Simulation summary

formula  symmetry  case  theory  remark  equilibrium activation energy of diffusion as an interstitial, from its most stable site (Ni-rich) [eV]  equilibrium activation energy of diffusion as an interstitial, from its most stable site (Si-rich) [eV]
NiSi2 (nickel disilicide)  Fm-3m  Nb dissolved, rich limits from the elemental reference phases or the onset of spontaneous vacancy formation, neglecting secondary compound phases  RPBE on r2SCAN geometries  not checked against measurements; this route is in doubt  4.85  4.85